* Sr3P4 (Fdd2, No. 43): r2SCAN+rVV10 largest principal value of the r2SCAN BTE lattice thermal conductivity tensor at 300 K 3.00 W m-1 K-1
* Cu2CdSnTe2S2 (C2, No. 5), temperature: 300: r²SCAN largest principal value of the r2SCAN BTE lattice thermal conductivity tensor at 300 K 4.23 W m-1 K-1, isotopically pure average lattice thermal conductivity at 300 K (r2SCAN, BTE) 4.03 W m-1 K-1, four-phonon contribution to the total scattering rate of heat-carrying phonons at 300 K (r2SCAN) 15 %, cutoff MFP giving half of the total lattice thermal conductivity at 300 K by the BTE with the r2SCAN meta-GGA 113.8 nm, phononic thermal conductivity κ_ph parallel to the crystallographic a axis at 300 K from the BTE at the r2SCAN level 3.89 W m-1 K-1, κ_L along b at 300 K (r2SCAN, phonon BTE) 4.17 W m-1 K-1
* Sc2TeS2 (Fddd, No. 70), temperature: 300: r²SCAN largest principal value of the r2SCAN BTE lattice thermal conductivity tensor at 300 K 4.91 W m-1 K-1, isotopically pure average lattice thermal conductivity at 300 K (r2SCAN, BTE) 4.40 W m-1 K-1, four-phonon contribution to the total scattering rate of heat-carrying phonons at 300 K (r2SCAN) 3.99 %, cutoff MFP giving half of the total lattice thermal conductivity at 300 K by the BTE with the r2SCAN meta-GGA 56.5 nm, phononic thermal conductivity κ_ph parallel to the crystallographic a axis at 300 K from the BTE at the r2SCAN level 4.91 W m-1 K-1, κ_L along b at 300 K (r2SCAN, phonon BTE) 4.78 W m-1 K-1
* sulvanite-type Cu3TaS4: r²SCAN largest principal value of the r2SCAN BTE lattice thermal conductivity tensor at 300 K 4.93 W m-1 K-1
* double perovskite Ca2ScSbO6: r²SCAN largest principal value of the r2SCAN BTE lattice thermal conductivity tensor at 300 K 7.39 W m-1 K-1
* ordered CdSe0.8S0.2 (Imm2, No. 44): r2SCAN+rVV10 largest principal value of the r2SCAN BTE lattice thermal conductivity tensor at 300 K 5.29 W m-1 K-1
* DyICl2 (Cmcm, No. 63), temperature: 300: r2SCAN+rVV10 largest principal value of the r2SCAN BTE lattice thermal conductivity tensor at 300 K 3.66 W m-1 K-1, isotopically pure average lattice thermal conductivity at 300 K (r2SCAN, BTE) 2.05 W m-1 K-1, four-phonon contribution to the total scattering rate of heat-carrying phonons at 300 K (BTE, r2SCAN) 6.5 %, cutoff MFP giving half of the total lattice thermal conductivity at 300 K by the BTE with the r2SCAN meta-GGA 17.9 nm, phononic thermal conductivity κ_ph parallel to the crystallographic a axis at 300 K from the BTE at the r2SCAN level 3.66 W m-1 K-1, κ_L along b at 300 K (r2SCAN, phonon BTE) 0.67 W m-1 K-1
* beta-Sr2SiO4 (P21/c): r²SCAN largest principal value of the r2SCAN BTE lattice thermal conductivity tensor at 300 K 2.35 W m-1 K-1
* ordered CaTe0.75S0.25 (R3m, No. 160), temperature: 300, grain: 20: r²SCAN largest principal value of the r2SCAN BTE lattice thermal conductivity tensor at 300 K 2.36 W m-1 K-1, isotopically pure average lattice thermal conductivity at 300 K (r2SCAN, BTE) 1.90 W m-1 K-1, four-phonon contribution to the total scattering rate of heat-carrying phonons at 300 K (BTE, r2SCAN) 14.3 %, cutoff MFP giving half of the total lattice thermal conductivity at 300 K by the BTE with the r2SCAN meta-GGA 10.8 nm, phononic thermal conductivity κ_ph parallel to the crystallographic a axis at 300 K from the BTE at the r2SCAN level 2.36 W m-1 K-1, κ_L along b at 300 K (r2SCAN, phonon BTE) 2.36 W m-1 K-1
* ordered Sr0.75Ca0.25O (Cmmm, No. 65): r2SCAN+rVV10 largest principal value of the r2SCAN BTE lattice thermal conductivity tensor at 300 K 8.58 W m-1 K-1
* CdAlSbTe (R3m, No. 160): r2SCAN+rVV10 largest principal value of the r2SCAN BTE lattice thermal conductivity tensor at 300 K 9.09 W m-1 K-1
* SrZnSbF (P4/nmm, No. 129): r²SCAN largest principal value of the r2SCAN BTE lattice thermal conductivity tensor at 300 K 3.16 W m-1 K-1
* ZnAlSbTe (R3m, No. 160): r²SCAN largest principal value of the r2SCAN BTE lattice thermal conductivity tensor at 300 K 16.11 W m-1 K-1, lattice thermal conductivity enhancement on isotopic purification at 300 K (r2SCAN) 4.0 %
* antiperovskite Li3OBr (Pm-3m): r²SCAN largest principal value of the r2SCAN BTE lattice thermal conductivity tensor at 300 K 5.14 W m-1 K-1
* CdGe2O5 (P-1, No. 2): r2SCAN+rVV10 largest principal value of the r2SCAN BTE lattice thermal conductivity tensor at 300 K 5.29 W m-1 K-1
* phenacite-type Zn2GeO4: r²SCAN largest principal value of the r2SCAN BTE lattice thermal conductivity tensor at 300 K 7.03 W m-1 K-1
* Mg3CdTe4 (P-4m2): r2SCAN+rVV10 largest principal value of the r2SCAN BTE lattice thermal conductivity tensor at 300 K 6.60 W m-1 K-1
* InS (P63/mmc): r2SCAN+rVV10 largest principal value of the r2SCAN BTE lattice thermal conductivity tensor at 300 K 15.75 W m-1 K-1
* ordered Mg0.5Zn0.5S (I-42d, No. 122), temperature: 300, grain: 20: r²SCAN largest principal value of the r2SCAN BTE lattice thermal conductivity tensor at 300 K 15.48 W m-1 K-1, isotopically pure average lattice thermal conductivity at 300 K (r2SCAN, BTE) 15.28 W m-1 K-1, four-phonon contribution to the total scattering rate of heat-carrying phonons at 300 K (BTE, r2SCAN) 8.2 %, cutoff MFP giving half of the total lattice thermal conductivity at 300 K by the BTE with the r2SCAN meta-GGA 216.4 nm, phononic thermal conductivity κ_ph parallel to the crystallographic a axis at 300 K from the BTE at the r2SCAN level 14.45 W m-1 K-1, κ_L along b at 300 K (r2SCAN, phonon BTE) 14.45 W m-1 K-1
* Cu2ZnSnTe3Se (P1), temperature: 300: r²SCAN largest principal value of the r2SCAN BTE lattice thermal conductivity tensor at 300 K 7.53 W m-1 K-1, isotopically pure average lattice thermal conductivity at 300 K (r2SCAN, BTE) 7.36 W m-1 K-1, four-phonon contribution to the total scattering rate of heat-carrying phonons at 300 K (BTE, r2SCAN) 14.3 %, cutoff MFP giving half of the total lattice thermal conductivity at 300 K by the BTE with the r2SCAN meta-GGA 128.1 nm, phononic thermal conductivity κ_ph parallel to the crystallographic a axis at 300 K from the BTE at the r2SCAN level 7.24 W m-1 K-1, κ_L along b at 300 K (r2SCAN, phonon BTE) 7.31 W m-1 K-1
* half-Heusler HfNiSn: r²SCAN largest principal value of the r2SCAN BTE lattice thermal conductivity tensor at 300 K 19.07 W m-1 K-1
* ordered ZnSiSb0.5As1.5 (C2, No. 5): r²SCAN largest principal value of the r2SCAN BTE lattice thermal conductivity tensor at 300 K 17.47 W m-1 K-1
* Ga2GeSe (I-42d, No. 122): r²SCAN largest principal value of the r2SCAN BTE lattice thermal conductivity tensor at 300 K 9.92 W m-1 K-1
* B2AsP (I-42d, No. 122): r2SCAN+rVV10 largest principal value of the r2SCAN BTE lattice thermal conductivity tensor at 300 K 269.00 W m-1 K-1